Within rev-vdW-DF2 with spin-orbit coupling, MoS2 (6 layers) in stacking configuration AbA→BcB→CaC→AbA→CaC→BcB (stacking written from the bottom layer up, anion sites capitalized) (remark: not checked against measurements) is found to have a wavefunction weight on layer 5 from the bottom at the conduction band edge Ec of 5 % and a wavefunction weight on layer 6 from the bottom at the conduction band edge Ec of 2 %.